DFT results

PBEsol+U run on ZnAs2 (space group P43212), (001) surface, 19.3 Å film finished: electron affinity χ = 3.7 eV
r2SCAN+rVV10 run on rhombohedral Ti2Fe3Sb2 (11-20) surface (space group R3m, no. 160), t_film = 6.3 Å finished: electron affinity χ = 4.3 eV